1. CuCo2Si2 (space group P4/mbm): r2SCAN+rVV10 mean density of states in a window of roughly ±0.4 eV centred on E_F 0.314 states/eV per atom
2. GaNi2Si (space group P4/mmm), palladium-on-nickel substitution, site fraction 1/16: DFT (PBEsol) mean density of states in a window of roughly ±0.4 eV centred on E_F 0.275 states/eV per atom
3. NiIrSr2 (space group R3m), neutral strontium monovacancy (site 2 of 2), supercell of 28 atoms: r2SCAN+rVV10 mean density of states in a window of roughly ±0.4 eV centred on E_F 0.902 states/eV per atom, degree of spin polarisation around E_F -32.07 %, total spin magnetic moment of the cell 3.702 Bohr magnetons, maximum site-projected spin moment 0.383 Bohr magnetons
4. Ga6ZnMg (space group P4/mmm): r2SCAN+rVV10 mean density of states in a window of roughly ±0.4 eV centred on E_F 0.335 states/eV per atom
5. AgPdSc2 (space group Fm-3m), neutral silver monovacancy, supercell of 32 atoms: r2SCAN+SOC mean density of states in a window of roughly ±0.4 eV centred on E_F 0.756 states/eV per atom
6. Zr4CN3 (space group P-1): r2SCAN meta-GGA mean density of states in a window of roughly ±0.4 eV centred on E_F 0.283 states/eV per atom
7. WTaSi4 (space group C2/m): HSE06 hybrid DFT mean density of states in a window of roughly ±0.4 eV centred on E_F 0.203 states/eV per atom
8. La5CaS8 (space group I-4), strontium-on-lanthanum substitution (site 1 of 2), site fraction 1/10: r2SCAN meta-GGA mean density of states in a window of roughly ±0.4 eV centred on E_F 0.473 states/eV per atom
9. Sn2Y2La2O (space group I4/mmm), neutral tin monovacancy, supercell of 35 atoms: vdW-DF-C09 mean density of states in a window of roughly ±0.4 eV centred on E_F 0.861 states/eV per atom
10. CoFe5Ge6 (space group P2/m), neutral iron-on-germanium antisite (next to 6 Fe), supercell of 24 atoms: HISS mean density of states in a window of roughly ±0.4 eV centred on E_F 0.265 states/eV per atom, degree of spin polarisation around E_F 13.00 %, total spin magnetic moment of the cell 32.69 Bohr magnetons, maximum site-projected spin moment 3.367 Bohr magnetons
11. cubic perovskite BaNbO3 (space group Pm-3m): TM mean density of states in a window of roughly ±0.4 eV centred on E_F 0.257 states/eV per atom
12. GaNiCo2Y4 (space group Pmm2): HSE06 hybrid DFT mean density of states in a window of roughly ±0.4 eV centred on E_F 0.585 states/eV per atom
13. NbTiSi (space group P31m): vdW-DF3-opt1 mean density of states in a window of roughly ±0.4 eV centred on E_F 0.793 states/eV per atom
14. Pd9Nb2Y (space group I4/mmm), neutral palladium monovacancy (site 4 of 4), supercell of 24 atoms: r2SCAN+D3(BJ)-ATM mean density of states in a window of roughly ±0.4 eV centred on E_F 0.452 states/eV per atom
15. Pd9Ca3B2Ge (space group P-3), lanthanum-on-calcium substitution (12-fold site), site fraction 1/9: r2SCAN meta-GGA mean density of states in a window of roughly ±0.4 eV centred on E_F 0.321 states/eV per atom
16. RhRuNbSc (space group F-43m), neutral scandium-on-rhodium antisite, supercell of 32 atoms: DFT-LDA mean density of states in a window of roughly ±0.4 eV centred on E_F 0.871 states/eV per atom
17. Ca4Sr4Ba (space group I4/mmm): MS-B86bl mean density of states in a window of roughly ±0.4 eV centred on E_F 1.176 states/eV per atom
18. Hf6CN5 (space group R-3), neutral C-on-N antisite (site 2 of 3), 48-atom cell: r2SCAN meta-GGA mean density of states in a window of roughly ±0.4 eV centred on E_F 0.214 states/eV per atom
19. Ta3Ru (space group Fm-3m): HSE12s mean density of states in a window of roughly ±0.4 eV centred on E_F 0.617 states/eV per atom
20. Zr3O (space group P6322), palladium-on-zirconium substitution, site fraction 1/18: r2SCAN meta-GGA mean density of states in a window of roughly ±0.4 eV centred on E_F 0.631 states/eV per atom
21. TaVC2 (space group P3), niobium-on-tantalum substitution (site 3 of 3), site fraction 1/9: optB88-vdW mean density of states in a window of roughly ±0.4 eV centred on E_F 0.495 states/eV per atom
22. YRhPt2 (space group P4/mmm), neutral Pt-on-Y antisite, 32-atom cell: HSE06 hybrid DFT mean density of states in a window of roughly ±0.4 eV centred on E_F 0.696 states/eV per atom
23. Zr4MoIn3 (space group P4/mmm), neutral Mo interstitial, 32-atom cell: HSE06 hybrid DFT mean density of states in a window of roughly ±0.4 eV centred on E_F 0.439 states/eV per atom
24. FePt (space group Pmma), neutral Fe vacancy, 32-atom cell: r2SCAN meta-GGA mean density of states in a window of roughly ±0.4 eV centred on E_F 0.708 states/eV per atom, degree of spin polarisation around E_F -1.61 %, total spin magnetic moment of the cell 3.014 Bohr magnetons, maximum site-projected spin moment 3.358 Bohr magnetons